DFT results

rev-vdW-DF2 predicts that CH2 on the (110) surface of molybdenum precovered with 2.9 (CH3)3CN species per nm² (1.75 nm² cell) (remark: this method missed its lab check on clean surfaces; the clean surface's cell may differ in width) has a change in E_ads with respect to the pristine surface (positive = less strongly bound) of 0.13 eV.
optB88-vdW//rev-vdW-DF2 predicts that HCOO adsorbed on Ru(0001) precovered with 1.3 (Cp) per nm² (1.59 nm² cell) (remark: the same calculation in rev-vdW-DF2 missed its lab check on clean surfaces; the clean surface's cell may differ in width) has a change in E_ads with respect to the pristine surface (positive = less strongly bound) of -0.18 eV.